Simulation summary

Crystal  Space group  Case  experiment  Theory  Remark  Result
cubic Pt  #225  Ag_Pt, site fraction 1/27  -  PET-OMat-S (machine-learned potential)  -  substitution energy E_sub 0.12 eV
tetragonal Hf2ZrTiO8  #111  V_O^0 (4-fold site), supercell of 24 atoms  -  GGA-PBEsol  -  maximum change in position of a host atom 0.140 Å
HfC  -  (001)-oriented film, around 12 Å in thickness  -  GGA-PBEsol  -  a 3.264 Å; ⟨d_NN⟩ 2.266 Å; thickness d from the bottommost to the topmost atom 9.252 Å
SrFe2O3  Cmmm  (100) surface, 3.8 Å film  -  GGA-PBEsol  -  specific surface energy 0.93 J/m^2
orthorhombic Al3AsSb2  #44  (010) slab, 12.7 Å thin film  -  PBE0@PBE  -  ionization potential 5.58 eV
Hf4TiN5  R-3m  -  -  GGA-PBE  -  average DOS within approximately ±0.4 eV of the Fermi level 0.339 states/eV per atom
CuPt-type GaAs0.5Sb0.5  -  Li_i^0, supercell of 52 atoms  -  PW91  doubtful  average DOS within approximately ±0.4 eV of the Fermi level 0.076 states/eV per atom
monoclinic ordered InSb0.5As0.5  #8  (010) slab, 13.4 Å thin film  -  r²SCAN  doubtful: it includes the strain energy of another functional's geometry  specific surface energy 0.49 J/m^2
tetragonal ThSbTe  #129  La_Th, site fraction 1/8  -  r2SCAN+D3(BJ)-ATM  doubtful: it includes the strain energy of another functional's geometry  substitution energy E_sub -1.15 eV
rhombohedral In2CTe  #160  -  -  PET-OMat-S (machine-learned potential)  without LO-TO splitting  ω_max(Γ) 473 1/cm
hexagonal MoSiC2  #186  -  -  GGA-PBE  -  average DOS within approximately ±0.4 eV of the Fermi level 0.515 states/eV per atom
orthorhombic HfZrMo2Si2  #26  O_i^0, 24-atom supercell, referenced to the pure elements  -  vdW-DF-cx  doubtful: it includes the strain energy of another functional's geometry  formation energy E_f -2.82 eV
cubic Zn4SO3  #215  -  -  GGA-PBE  -  average volume per atom 14.1 A^3/atom
monoclinic Cd2Hg2MgZn3Se8  #8  -  -  r²SCAN  doubtful: it includes the strain energy of another functional's geometry  ΔE_mix vs. Pmm2 CdHgZn2Se4 and Pmm2 CdHgMg2Se4 1.805 meV atom⁻¹
orthorhombic InS  #58  V_In^0, supercell of 32 atoms  -  GGA-PBEsol  -  mean radial shift ⟨Δr⟩ of the defect's first neighbours (negative if inward) 0.185 Å; maximum change in position of a host atom 0.464 Å
HfZrO4  Pc  (010) surface, 10.5 Å film  -  revTPSS  -  ionization potential 7.11 eV
tetragonal LiAlO2  #92  (001) slab, 7.8 Å thin film  -  GGA-PBE  -  ionization potential 6.28 eV
hexagonal SrPtAs  #194  (11-20) slab, 4.3 Å thin film  -  PW91  -  vacuum work function 3.50 eV
rhombohedral ordered Mg0.5Zn0.5Se  #160  (11-20) slab, 6.2 Å thin film  -  PBE+D3  -  specific surface energy 0.66 J/m^2
monoclinic ordered In0.25Ga0.75Se  #8  atomically thin sheet, 2 ML  -  rev-vdW-DF2  doubtful  electron affinity χ 4.65 eV
Ag6GaSn  P-6m2  -  -  PET-OMat-S (machine-learned potential)  -  G_H 10.23 GPa; E_VRH 29.34 GPa; stiffness matrix element C11 88.40 GPa; stiffness matrix element C12 72.39 GPa; stiffness matrix element C13 62.03 GPa; stiffness matrix element C33 94.77 GPa
rhombohedral Mg3CdPb2O8  #166  -  -  LDA  -  density 7.040 g/cm³; ⟨d_NN⟩ 2.078 Å; a 6.248 Å; lattice parameter c 15.23 Å; mean separation ⟨d⟩ between cadmium and its 6 closest neighbors 2.221 Å; mean separation ⟨d⟩ between magnesium and its 6 closest neighbors 2.083 Å
bcc Fe  Im-3m  -  ordered moment = 2.2 μB (for Fe, polarized neutron diffraction)  LAK  -  average DOS within approximately ±0.4 eV of the Fermi level 0.581 states/eV per atom; spin polarisation of the electronic states near the Fermi level -60.79 %; max. atomic spin moment m_s 2.669 μB
W2S3Se  P3m1  P substituting for S (site 3 of 3), 1 in 12  -  rVV10  -  a 3.262 Å; lattice parameter c 12.49 Å; average distance from the impurity site to the 3 nearest atoms 2.453 Å; relative variation of the volume per atom -0.413 %
hexagonal Ni6CdHg2Pb3  #187  -  -  PET-OMat-S (machine-learned potential)  -  stiffness matrix element C44 29.25 GPa; largest normal-mode wavenumber at the simulation cell's Brillouin-zone center 217.0 1/cm; ΔE_mix vs. P-6m2 Ni2CdPb and P-6m2 Ni2HgPb -1.996 meV atom⁻¹
B2 NiAl  Pm-3m  (110) surface, 12.2 Å film  -  GGA-PBEsol  -  average DOS within approximately ±0.2 eV of the Fermi level 0.474 states/eV per atom
orthorhombic Fe2PtNi  #47  (110) slab, 6.3 Å thin film  -  GGA-PBE  -  vacuum work function 4.88 eV
rhombohedral LiCo3Fe3SiGe3  #160  -  -  GGA-PBE  -  E_form -0.25 eV atom⁻¹
tetragonal Mg2SnSiN4  #82  (100) slab, 4.7 Å thin film  -  GGA-PBE  -  ⟨d_NN⟩ 1.904 Å; z_max − z_min of the slab's atomic positions 2.549 Å; smallest interatomic separation 1.752 Å
hexagonal AgTiGe  #189  (10-10) slab, 17.5 Å thin film  -  GGA-PBE  -  net magnetic moment μ 0.09 μB/atom
BaCP2  R-3m  (10-10) surface, 9.0 Å film  -  LDA  -  electron affinity χ 3.83 eV
tetragonal PbSe  #139  Li_i^0, +1% biaxial (001) strain, 32-atom supercell, Se-rich conditions  -  SCAN  doubtful: it includes the strain energy of another functional's geometry  formation energy E_f -0.50 eV